DFT results

formula	symmetry	case	theory	remark	result
TiSi2 (titanium disilicide)	Cmcm	0.2 at.% excess Ti	r2SCAN + transition-state theory with r2SCAN vibrations	this method missed its lab check on diffusion in compounds; leaves out a mechanism that could be faster; a lower path may exist	Arrhenius activation energy at 300 °C of the net-transport (not tracer) diffusivity of Ti (along b) 5.95 eV; log10 of the net-transport (not tracer) diffusivity of Ti in cm²/s at 100 °C (along b) -76.2; log10 of the net-transport (not tracer) diffusivity of Ti in cm²/s at 300 °C (along b) -48.3; log10 of the net-transport (not tracer) diffusivity of Ti in cm²/s at 400 °C (along b) -40.5; prefactor of the net-transport (not tracer) diffusivity of Ti (along b) 10000 cm²/s; activation volume of the net-transport (not tracer) diffusivity of Ti (along b) 2.16 atomic volumes
TiSi	Pnma	stoichiometric crystal	r2SCAN + transition-state theory with r2SCAN vibrations	this method missed its lab check on diffusion in compounds; leaves out a mechanism that could be faster; a lower path may exist	Arrhenius activation energy at 300 °C of the net-transport (not tracer) diffusivity of Ti (along b) 5.14 eV; log10 of the net-transport (not tracer) diffusivity of Ti in cm²/s at 100 °C (along b) -69.3; log10 of the net-transport (not tracer) diffusivity of Ti in cm²/s at 300 °C (along b) -45.1; log10 of the net-transport (not tracer) diffusivity of Ti in cm²/s at 400 °C (along b) -38.4; prefactor of the net-transport (not tracer) diffusivity of Ti (along b) 1 cm²/s; activation volume of the net-transport (not tracer) diffusivity of Ti (along b) 1.42 atomic volumes
Al3Ti	I4/mmm	0.2 at.% excess Al, D022 structure	r2SCAN + transition-state theory with r2SCAN vibrations	this method missed its lab check on diffusion in compounds	Arrhenius activation energy at 300 °C of the net-transport (not tracer) diffusivity of Ti (in the basal plane) 3.36 eV; log10 of the net-transport (not tracer) diffusivity of Ti in cm²/s at 100 °C (in the basal plane) -47.5; log10 of the net-transport (not tracer) diffusivity of Ti in cm²/s at 300 °C (in the basal plane) -31.7; log10 of the net-transport (not tracer) diffusivity of Ti in cm²/s at 400 °C (in the basal plane) -27.3; prefactor of the net-transport (not tracer) diffusivity of Ti (in the basal plane) 0.007 cm²/s; activation volume of the net-transport (not tracer) diffusivity of Ti (in the basal plane) 0.87 atomic volumes